DFT results

| formula | space group | functional | theoretical band gap [eV] |
|---|---|---|---|
| Ba2SrSeO6 | Fm-3m | DFT-HSE06 | 4.77 |